DFT results

Within r2SCAN+rVV10, a surface N atom (bonded to 3 Ti, and to Mo of the adsorbate; 0.1 Å above the adsorbate-free surface's top heavy atom) beside the adsorbed product of the step N-H* + MoO2Cl2 → N-MoO2Cl* + HCl on NH/TiN(111) (1 ML, bulk-continuation N sites) (adsorption density 1.08 nm⁻²) (remark: an idealized termination; the product may have lower forms) is found to have a shortest N–Ti bond of 2.10 angstrom, a longest N–Ti bond length of 2.11 angstrom and a substrate–adsorbate bond distance d(N–Mo) of 1.86 angstrom.